r2SCAN+rVV10 run on single Ru atom on S-deficient freestanding monolayer GaS, one S atom removed from the top surface, where it lands from above (remark: this method missed its lab check) finished: height above the sheet's mid-plane = 2.70 Å
r2SCAN+rVV10 run on single Co atom on freestanding 1H-MoSe2 monolayer with one Se vacancy in the top Se layer, at the transition state for passing through finished: height above the sheet's mid-plane = -1.07 Å, Bader charge of Co = 0.23 e, Hirshfeld moment of Co = 0.06 μB, net spin moment = 1 μB, shortest Co-Mo distance = 2.08 Å, shortest Co-Se distance = 2.23 Å
r2SCAN+rVV10 run on single Sb atom on free-standing monolayer 1H-WSe2 with one Se of the top layer substituted by O, at the transition state for passing through finished: height above the sheet's mid-plane = -1.33 Å, Bader charge of Sb = 0.44 e, Hirshfeld moment of Sb = 0.25 μB, net spin moment = 1 μB, shortest Sb-Se distance = 2.49 Å, shortest Sb-W distance = 2.62 Å
r2SCAN+rVV10 run on one Ga atom on free-standing monolayer 1H-WSe2 with one Se vacancy in the upper face, where it lands from below (remark: this method missed its lab check) finished: height above the sheet's mid-plane = -3.58 Å
r2SCAN+rVV10 run on one Pt atom on free-standing monolayer 1T-PtSe2 with one Pt vacancy, at the transition state for passing through finished: height above the sheet's mid-plane = 2.88 Å, Bader charge of Pt = -0.07 e, Hirshfeld moment of Pt = 0.14 μB, net spin moment = 0 μB, shortest Pt-Se distance = 2.32 Å, deformation energy of the sheet = 0.25 eV
r2SCAN+rVV10 run on Ar/h-BN (one atom on a free-standing monolayer with a single N vacancy), the relaxed defect's two sides differ, and one is called the upper, at the transition state for passing through finished: height above the sheet's mid-plane = 0.05 Å, lateral distance from the defect's centre = 0.04 Å, Bader charge of Ar = -0.06 e, shortest distance from the guest Ar to the sheet's B = 2.05 Å, widening of the opening (mean in-plane move of the nearest atoms away from the guest) = 0.49 Å, largest displacement of an atom of the sheet = 1.13 Å
r2SCAN+rVV10 run on one Hf atom on free-standing monolayer 1H-MoS2 with a vacancy of one Mo and three of its S neighbours (cut from the upper face), where it lands from below (remark: this method missed its lab check) finished: height above the sheet's mid-plane = -0.17 Å
r2SCAN+rVV10 run on one Na atom on unsupported monolayer hexagonal BN containing a Stone-Wales defect, at the transition state for passing through (remark: the atom heals the defect) finished: height above the sheet's mid-plane = -0.02 Å, Bader charge of Na = 0.83 e, Hirshfeld moment of Na = 0.04 μB, net spin moment = 1 μB, shortest Na-N distance = 1.95 Å, shortest Na-B distance = 2.05 Å